Calculated properties

Task: estimate the optB88-vdW//r²SCAN+rVV10 result for the reaction O-[C3H9Si]* + HfI4 → O-HfI3* + [C3H9Si]I at a full inhibitor layer of (dimethylamino)trimethylsilane (bound by SiMe3(NMe2) + H* → SiC3H9* + C2H7N; 2.5 per nm²) on amorphous HfO2 with 6.7 OH per nm² (1.19 nm² cell) (remark: not checked against measurements; one patch of a glass that a learned potential made).
Answer: transition-state energy relative to the separated reactants 0.99 eV, activation barrier relative to the adsorbed state 1.91 eV, ΔE, separated reactants → adsorbed products -0.78 eV and overall energy change of reaction from isolated reactants to isolated products -1.07 eV

Q: What does transition-state theory on optB88-vdW//r²SCAN+rVV10 give for Si2Cl6 adsorbed on a full inhibitor layer of butanethiol (bound by BuSH → C4H9S* + ½ H2; 5.6 per nm²) on bare (100) face of TiN (1.78 nm² of surface per supercell) (remark: not checked against measurements; the reference layer relaxed to a lower form; with estimated vibrations)?
A: The base-10 logarithm of the rate constant for desorption of the intact molecule in s⁻¹ at 250 °C is 13.0.

Q: What does r²SCAN+rVV10 give for the reaction HfCp2Cl2 → Hf(C5H5)2Cl* + Cl* (HfCp2Cl2 = dichlorobis(cyclopentadienyl)hafnium) at a full inhibitor layer of butanethiol (bound by BuSH → C4H9S* + ½ H2; 6.1 per nm²) on clean (110) surface of tungsten (1.48 nm² of surface per supercell) (remark: not checked against measurements; a structure isn't fully relaxed; a surface atom is drawn up, over an unknown barrier; from a constrained structure, not a true saddle; its electronic state is in doubt)?
A: The transition-state energy relative to the separated reactants is 7.16 eV and the activation barrier relative to the adsorbed state is 7.55 eV.

Task: estimate the transition-state theory on r²SCAN+rVV10 result for the reaction O-H* + Ru(tmm)(CO)3 → O-Ru(CO)3(tmm·H)* (Ru(tmm)(CO)3 = tricarbonyl(trimethylenemethane)ruthenium) at a full inhibitor layer of butylphosphonic acid (bound by BuPO3H2 → PC4H10O3* + H*; 2.8 per nm²), less one molecule per cell, on model of the native oxide film on cobalt, wurtzite CoO(0001) with bridging OH at a surface density of 5.7 nm⁻² (surface cell area 1.40 nm², p = 10 Pa) (remark: not checked against measurements; the reference layer relaxed to a lower form; with estimated vibrations).
Answer: Arrhenius Ea of the reaction from the adsorbed state at 250 °C 1.49 eV, log10 of the first-order pre-exponential factor for reaction of the adsorbed species in s⁻¹ at 250 °C 12.9, decadic logarithm of the rate coefficient in s⁻¹ for reaction out of the adsorbed state at 250 °C -1.4, lg(k_rev/s⁻¹), T = 250 °C 1.7 and log10(r_fwd / s⁻¹) per site at 250 °C, reverse reaction neglected -6.5